- ordered Hf0.75Zr0.25P (space group P3m1, #156): r2SCAN crystal density 8.58 g/cm^3, energy above the convex hull of competing phases 0 meV atom⁻¹, cohesion energy 6.26 eV per atom, electronic density of states at the Fermi level N(E_F) 0.28 per eV per atom
- LaSbSe (space group I4/mmm, #139): r2SCAN+rVV10 crystal density 6.73 g/cm^3, energy above the convex hull of competing phases 20 meV atom⁻¹, cohesion energy 5.00 eV per atom, electronic density of states at the Fermi level N(E_F) 0.09 per eV per atom
- KBaCu2P2 (space group P-3m1): r2SCAN+rVV10 crystal density 4.48 g/cm^3, energy above the convex hull of competing phases 40 meV atom⁻¹, cohesion energy 3.70 eV per atom, electronic density of states at the Fermi level N(E_F) 0.22 per eV per atom
- LiPaN2 (space group I41/amd, #141): optB86b-vdW crystal density 7.94 g/cm^3, energy above the convex hull of competing phases -169 meV atom⁻¹
- BaIrAs (space group P-6m2, #187): r2SCAN crystal density 8.78 g/cm^3, cohesion energy 4.76 eV per atom, electronic density of states at the Fermi level N(E_F) 0.938 per eV per atom
- KNaZrTe3 (space group P21, #4): r2SCAN+rVV10 crystal density 4.14 g/cm^3, cohesion energy 3.69 eV per atom
- Na2GeO3 (space group Cmc21, #36): r2SCAN crystal density 3.35 g/cm^3, energy above the convex hull of competing phases -60 meV atom⁻¹, cohesion energy 4.37 eV per atom; vs measured: density = 3.31 g/cm³ (orthorhombic)
- LiDyTi2O6 (space group Pmc21): r2SCAN crystal density 5.55 g/cm^3, energy above the convex hull of competing phases -10 meV atom⁻¹
- CdP4 (space group P21/c, #14): r2SCAN crystal density 3.79 g/cm^3, cohesion energy 3.06 eV per atom; vs measured: density = 3.9 g/cm³ (monoclinic)
- NaBaBiCl6 (space group P312, #149): r2SCAN+rVV10 crystal density 3.45 g/cm^3, cohesion energy 3.53 eV per atom
- AgCdAl8 (space group P-3m1, #164): r2SCAN crystal density 4.35 g/cm^3, energy above the convex hull of competing phases 37 meV atom⁻¹, cohesion energy 3.24 eV per atom, electronic density of states at the Fermi level N(E_F) 0.36 per eV per atom
- Li3Ga2 (space group R-3m): r2SCAN crystal density 3.57 g/cm^3, energy above the convex hull of competing phases -5 meV atom⁻¹, cohesion energy 2.44 eV per atom, electronic density of states at the Fermi level N(E_F) 0.18 per eV per atom
- Nb3TeI7 (space group P63mc, #186): r2SCAN+rVV10 crystal density 6.06 g/cm^3, energy above the convex hull of competing phases -39 meV atom⁻¹, cohesion energy 3.68 eV per atom
- ThRhSi (space group P63/mmc, #194): r2SCAN crystal density 9.70 g/cm^3, energy above the convex hull of competing phases 36 meV atom⁻¹, cohesion energy 6.38 eV per atom, electronic density of states at the Fermi level N(E_F) 1.04 per eV per atom
- LaI5 (space group P21212, #18): r2SCAN+rVV10 crystal density 5.13 g/cm^3, cohesion energy 3.07 eV per atom
- Ca3(BH4)3As (space group P-43m, #215): r2SCAN crystal density 1.91 g/cm^3, energy above the convex hull of competing phases -15 meV atom⁻¹, cohesion energy 3.48 eV per atom